First-principles data

Within LAK on r²SCAN geometries, an O atom (bonded to 2 In and 1 Zn; to 1 In, 1 Ga and 1 Zn without the defect; 1.57 Å from the defect) at an O vacancy (charge +2; the missing O was bonded to 3 In and 1 Ga; nearest metals In at 1.7 Å, Ga at 2.5 Å, In at 2.5 Å, In at 2.6 Å and Zn at 3.0 Å) in low-density amorphous InGaZnO4 (5.53 g/cm³) (remark: such values missed their lab check; a learned potential made the glass; includes a lasting rearrangement of the glass) is found to have a C_Q(¹⁷O) of 4.78 MHz.